C2H4 on unpassivated InP(110), adsorbed as the whole molecule, 0.68 per square nanometre
functional: r2SCAN+rVV10
d_min(C_ads-In_surf): 2.77 Å
maximum change in C–C bond length upon adsorption: 0.015 Å
largest change in C-H bond length on adsorption: 0.005 Å

RuCp2 adsorbed on bare In0.5Ga0.5As(110), adsorbed as the whole molecule, 0.69 per square nanometre
functional: r2SCAN+rVV10
remark: the alloy is an ordered stand-in
d_min(C_ads-In_surf): 2.78 Å
maximum change in C–C bond length upon adsorption: 0.018 Å
largest change in Ru-C bond length on adsorption: -0.014 Å